Computed values

Crystal	Symmetry	System	experimental value	Method	Remark	Result
InGa4As2Sb3	R3m, no. 160	(11-20) slab, d_slab = 8.5 Å	-	LDA	-	EA 4.07 eV
YSeF	P63/mmc, no. 194	(11-20) slab, d_slab = 9.9 Å	-	HSE06	-	average nearest-neighbor distance ⟨d_NN⟩ 2.402 Å; slab thickness d between the centres of the outermost atoms 10.29 Å; minimum atomic pair distance r_min 1.978 Å
Ag4Bi2Sb2TeSe7	P2/m, no. 10	two solute atoms far from each other	-	PET-OMAD-S+D3(BJ) (machine-learned potential)	-	energy change ΔE on forming the pair from isolated defects 0.051 eV
Ba3Pd2Ge4	-	(110)-cut slab, around 8 Å in thickness, indices relative to the ordered structure's axes	-	rev-vdW-DF2	-	density of states within about 0.2 eV of the Fermi energy 0.670 states/eV per atom
Ti2WCu	P4/mmm	neutral O interstitial, 32-atom cell	-	r2SCAN	-	displacement d_max of the most displaced host atom 0.369 Å
RhTeS2	R-3m	(10-10) surface, 10.2 Å film	-	HSE06	-	density of states within about 0.2 eV of the Fermi energy 0.190 states/eV per atom
SbSe2	P-3m1, no. 164	free-standing 2D crystal, 1-layer-thick film	-	rVV10	-	calculated electronic band gap 0.00 eV
9R-BaRuO3	-	-	-	vdW-DF3-opt1	-	density of states within about 0.4 eV of the Fermi energy 0.606 states/eV per atom
MnAl2	Fddd, no. 70	point defect Si_Al, 25% Si-doped	-	r2SCAN	doubtful: the cells may differ in a second way, such as a distortion that only some of them made, so their differences needn't come from the stated change	a-axis length 4.629 Å; unit-cell parameter b 7.987 Å; lattice parameter c 8.610 Å; mean dopant-site bond length (CN = 10) 2.623 Å; relative change in volume per atom -6.618 %
FeAlO4	I41md, no. 109	(100) slab, d_slab = 9.3 Å	-	PBEsol	not the ground state	specific surface energy 0.87 J/m^2
Cd4Sn8Zn4O15N	Cm, no. 8	-	-	B3LYP	doubtful: the moment doesn't fit the electron count, so bands are partly filled on this k-mesh	calculated largest gap near E_F 0.205 eV; calculated ε(lowest unoccupied) − ε(highest occupied) 0.000 eV; highest spin magnetic moment among all atomic sites 0.108 μB
ThIr2Ge2	P4/nmm	-	-	HSE06	doubtful: it includes the strain energy of another functional's geometry	enthalpy of formation -0.99 eV per atom
Hf3ZrS6Se2	Pm, no. 6	neutral point defect Zr_Hf (site 1 of 3), 24-site supercell	-	LDA	-	calculated largest gap near E_F 0.585 eV; calculated ε(lowest unoccupied) − ε(highest occupied) 0.585 eV
Sr2CdO3	Immm, no. 71	neutral point defect Cd_Sr, 30-site supercell	-	r2SCANh	-	calculated largest gap near E_F 2.862 eV; calculated ε(lowest unoccupied) − ε(highest occupied) 2.862 eV
rock-salt MgSe	Fm-3m	Mo substituting for Mg, 1 in 27	undoped MgSe (zinc blende, F-43m): band gap 4.05 eV (300 K)	DD-PBE0	doubtful	calculated largest gap near E_F 1.458 eV; calculated ε(lowest unoccupied) − ε(highest occupied) 1.458 eV; total magnetization of the cell 2 μB; highest spin magnetic moment among all atomic sites 1.639 μB
HfTaNbN3	P3m1, no. 156	-	-	BEEF-vdW	-	density of states within about 0.4 eV of the Fermi energy 0.280 states/eV per atom
LiTlZnSe2	C2/m, no. 12	(010) slab, d_slab = 8.3 Å	-	r2SCAN	-	calculated electronic band gap 2.39 eV
Mn3IrSi	P213, no. 198	(001) slab, d_slab = 12.5 Å	-	GAM	doubtful	electron work function 4.21 eV
LaIrRhSnP	P4/nmm, no. 129	neutral point defect V_La, 30-site supercell	-	HSE12	-	density of states within about 0.4 eV of the Fermi energy 0.334 states/eV per atom
BaTa2O6	P-31m, no. 162	(10-11) slab, d_slab = 10.7 Å	-	AM05	doubtful: it includes the strain energy of another functional's geometry	specific surface energy 0.66 J/m^2
Hf6RuGa2	P-62m, no. 189	neutral point defect V_Hf (14-fold site), 27-atom supercell, referenced to the pure elements	-	HSE06	doubtful: it includes the strain energy of another functional's geometry	formation energy 2.71 eV
Ru2CuAl3	P4/mmm, no. 123	(101) slab, d_slab = 11.4 Å	-	PET-MAD-S 1.6 (machine-learned potential)	-	specific surface energy 2.67 J/m^2
Cd4HgS3Se2	R3m, no. 160	-	-	Stillinger-Weber (force field)	-	volume 26.0 A^3/atom
Sc3In3Ga2N8	Cm	neutral Ga-on-In antisite (site 3 of 3), 48-atom cell	-	DSH	-	calculated largest gap near E_F 2.477 eV; calculated ε(lowest unoccupied) − ε(highest occupied) 2.477 eV
TiTaMo3	Fmm2, no. 42	(110) slab, d_slab = 10.4 Å	-	r2SCAN+SOC	doubtful: the average over energy may be far from the value at the Fermi level itself, and can even change the other way	density of states within about 0.2 eV of the Fermi energy 0.946 states/eV per atom
W3MoS8	P-6m2	neutral S-on-Mo antisite, 48-atom cell, from the pure elements	-	HSE06+D3(BJ)	doubtful: it includes the strain energy of another functional's geometry	formation energy 6.47 eV
NbW2SnS8	P3m1, no. 156	point defect Cr_W (site 2 of 2), 1 in every 6 substituted	-	r2SCAN+rVV10	-	a-axis length 3.316 Å; lattice parameter c 24.61 Å; mean dopant-site bond length (CN = 6) 2.390 Å; relative change in volume per atom 0.186 %
BaAgAlH6	F-43m, no. 216	point defect Zn_Al, 1 in every 4 substituted	-	PBEsol	doubtful	ΔE_sub 1.08 eV
SrCuO2	Cmmm, no. 65	-	-	r2SCAN	-	density of states within about 0.4 eV of the Fermi energy 0.183 states/eV per atom; Hill shear modulus 72.77 GPa; Young's modulus E in the Hill approximation 182.5 GPa; Poisson's ratio (Voigt–Reuss–Hill average) 0.254; aggregate compressional wave velocity V_P 6.179 km/s; v_t (polycrystal) 3.548 km/s
ZrGaSe	P4/nmm, no. 129	-	-	HISS	-	calculated electronic band gap 0.00 eV
Ni3P	Cmcm, no. 63	(001) slab, d_slab = 9.9 Å	-	r2SCAN+rVV10	-	electron work function 4.18 eV
Y3Ag3Ga8	C2/m, no. 12	point defect Ti_Y (17-fold site), 1 in every 6 substituted	-	PBEsol	-	density of states within about 0.4 eV of the Fermi energy 0.370 states/eV per atom; spin polarisation in the vicinity of the Fermi level 8.52 %; total magnetization of the cell 0.798 μB; highest spin magnetic moment among all atomic sites 0.575 μB